Calculated properties

According to LAK on r²SCAN geometries, an H on metal at an O vacancy holding one H (charge -1; with two electrons trapped on metals) in amorphous oxide with a metal composition of In:Ga:Zn = 2:3:1 (remark: such values missed their lab check, which had only other elements; a learned potential made the glass; some sites may ionize in a larger cell; some sites aren't minima in HSE06; some sites include a lasting rearrangement of the glass; most sites are probably less stable than at charge +1) has an absolute ²H quadrupole coupling constant C_Q, averaged over 30 sites of 0.069 MHz, a ²H C_Q magnitude (min. of 30 sites) of 0.035 MHz, a ²H quadrupole coupling e²qQ/h (C_Q), largest magnitude among 30 sites of 0.114 MHz, a standard deviation (1σ) of the magnitude of the ²H quadrupolar coupling constant C_Q over 30 sites of 0.021 MHz, a mean ²H abs(C_Q), 7 sites bonded to 1 Ga of 0.081 MHz and a mean ²H abs(C_Q), 3 sites bonded to 2 Ga of 0.094 MHz. At the HSE06 on r²SCAN geometries level, a hydroxyl's H at interstitial H (charge -1; with two electrons trapped on metals) in amorphous form of Ga₂O₃ (remark: such values missed their lab check, which had only other elements; a learned potential made the glass; some sites may ionize in a larger cell; most sites include a lasting rearrangement of the glass) shows an absolute ²H quadrupole coupling constant C_Q, averaged over 34 sites of 0.236 MHz, a ²H C_Q magnitude (min. of 34 sites) of 0.115 MHz, a ²H quadrupole coupling e²qQ/h (C_Q), largest magnitude among 34 sites of 0.308 MHz, a standard deviation (1σ) of the magnitude of the ²H quadrupolar coupling constant C_Q over 34 sites of 0.049 MHz, a size of the quadrupole coupling C_Q of ²H, mean over the 29 sites where its O is bonded to 2 Ga of 0.236 MHz and a size of the quadrupole coupling C_Q of ²H, mean over the 3 sites where its O is bonded to 3 Ga of 0.215 MHz. At the HSE06 on r²SCAN geometries level, an H on metal at an O vacancy holding two H (charge +2) in a-In-Zn-O (cation ratio In:Zn = 2:1) (remark: such values missed their lab check, which had only other elements; a learned potential made the glass; some sites include a lasting rearrangement of the glass) shows an absolute ²H quadrupole coupling constant C_Q, averaged over 8 sites of 0.055 MHz, a ²H C_Q magnitude (min. of 8 sites) of 0.030 MHz, a ²H quadrupole coupling e²qQ/h (C_Q), largest magnitude among 8 sites of 0.069 MHz, a standard deviation (1σ) of the magnitude of the ²H quadrupolar coupling constant C_Q over 8 sites of 0.013 MHz, a mean ²H abs(C_Q), 5 sites bonded to 2 In of 0.055 MHz and a ²H NQCC magnitude abs(C_Q), averaged over the 3 sites where it is bonded to 1 In and 1 Zn of 0.056 MHz. At the HSE06 on r²SCAN geometries level, a hydroxyl's H at interstitial H (charge -1; with two electrons trapped on metals) in a-In-Ga-O (cation ratio In:Ga = 1:5) (remark: such values missed their lab check, which had only other elements; a learned potential made the glass; some sites may ionize in a larger cell; some sites aren't minima in HSE06; most sites include a lasting rearrangement of the glass; most sites are probably less stable than at charge +1) shows an absolute ²H quadrupole coupling constant C_Q, averaged over 33 sites of 0.249 MHz, a ²H C_Q magnitude (min. of 33 sites) of 0.153 MHz, a ²H quadrupole coupling e²qQ/h (C_Q), largest magnitude among 33 sites of 0.310 MHz, a standard deviation (1σ) of the magnitude of the ²H quadrupolar coupling constant C_Q over 33 sites of 0.041 MHz, a size of the quadrupole coupling C_Q of ²H, mean over the 11 sites where its O is bonded to 2 Ga of 0.240 MHz and a size of the quadrupole coupling C_Q of ²H, mean over the 4 sites where its O is bonded to 3 Ga of 0.270 MHz. At the HSE06 on r²SCAN geometries level, a hydroxyl's H at interstitial H (charge -1; with two electrons trapped on metals) in amorphous oxide with a metal composition of In:Ga:Zn = 4:2:3 (remark: such values missed their lab check, which had only other elements; a learned potential made the glass; most sites may ionize in a larger cell; some sites include a lasting rearrangement of the glass; most sites are probably less stable than at charge +1) shows an absolute ²H quadrupole coupling constant C_Q, averaged over 24 sites of 0.232 MHz, a ²H C_Q magnitude (min. of 24 sites) of 0.117 MHz, a ²H quadrupole coupling e²qQ/h (C_Q), largest magnitude among 24 sites of 0.292 MHz and a standard deviation (1σ) of the magnitude of the ²H quadrupolar coupling constant C_Q over 24 sites of 0.050 MHz. According to LAK on r²SCAN geometries, an H on metal at an O vacancy holding one H (charge -1; with two electrons trapped on metals) in amorphous In2O3 (remark: such values missed their lab check, which had only other elements; a learned potential made the glass; most sites may ionize in a larger cell; some sites aren't minima in HSE06; some sites include a lasting rearrangement of the glass; most sites are probably less stable than at charge +1) has an absolute ²H quadrupole coupling constant C_Q, averaged over 9 sites of 0.048 MHz, a ²H C_Q magnitude (min. of 9 sites) of 0.036 MHz, a ²H quadrupole coupling e²qQ/h (C_Q), largest magnitude among 9 sites of 0.066 MHz, a standard deviation (1σ) of the magnitude of the ²H quadrupolar coupling constant C_Q over 9 sites of 0.011 MHz, a mean ²H abs(C_Q), 4 sites bonded to 1 In of 0.052 MHz and a mean ²H abs(C_Q), 4 sites bonded to 2 In of 0.046 MHz. At the LAK on r²SCAN geometries level, an H on metal at an O vacancy holding one H (charge +1) in amorphous oxide with a metal composition of In:Ga:Zn = 5:1:3 (remark: such values missed their lab check, which had only other elements; a learned potential made the glass; some sites aren't minima in HSE06; some sites include a lasting rearrangement of the glass) shows a ²H NQCC magnitude abs(C_Q), averaged over the 3 sites where it is bonded to 1 In and 1 Zn of 0.058 MHz. At the r²SCAN level, an H on metal at interstitial H (charge -1) in amorphous phase of InGaZnO₄ (3 K/ps quench) (remark: such values missed their lab check, which had only other elements; a learned potential made the glass; most sites include a lasting rearrangement of the glass; most sites probably have a lower form) shows a ²H NQCC magnitude abs(C_Q), averaged over the 4 sites where it is bonded to 1 In and 1 Ga of 0.051 MHz. According to LAK on r²SCAN geometries, an H on metal at interstitial H (charge -1) in amorphous In-Ga oxide (In:Ga = 1:1) (remark: such values missed their lab check, which had only other elements; a learned potential made the glass; some sites include a lasting rearrangement of the glass; most sites probably have a lower form) has a mean ²H abs(C_Q), 7 sites bonded to 2 In of 0.061 MHz and a ²H NQCC magnitude abs(C_Q), averaged over the 14 sites where it is bonded to 1 In and 1 Ga of 0.083 MHz.